Computed values

a shorted capacitor of polar (Pca21) HfO2 (001) between W(110) electrodes, 8 cation planes thick, bcc W strained to fit the film, abrupt single-domain model, polarization counted from cubic fluorite, with 1/2 N added for each outermost cation at its top interface, polarized toward the top interface by LDA on r2SCAN+rVV10 geometries (remark: not checked against measurements; includes any change in the interface's reconstruction) -> formation energy with respect to the stoichiometric interface and N$_{2}$ at 0 K, without corrections -2.45 eV per N added